First-principles data

Compound & Theory & Remark & std. dev. of ΔEr among sites (O vacancy filling, reactant ½Cl₂, charge state 0 to +1, Fermi level at the CB minimum) [eV] \\
\hline
Cl on O's site in amorphous In-Ga oxide (In:Ga = 1:5) & HISS & a learned potential made the glass; not checked against measurements & 0.48 \\